Simulation summary

[r²SCAN] Ag diffusion along the Σ5 (001) twist GB in fcc Cu (remark: this method missed its lab check): migration barrier of the pair of substitutional Ag and a vacancy on Cu sites (along [310]) = 0.48 eV, migration barrier of the pair of substitutional Ag and a vacancy on Cu sites (along [-130]) = 0.60 eV, migration barrier of the Ag interstitial or interstitialcy (along [310]) = 0.84 eV, migration barrier of the Ag interstitial or interstitialcy (along [-130]) = 0.81 eV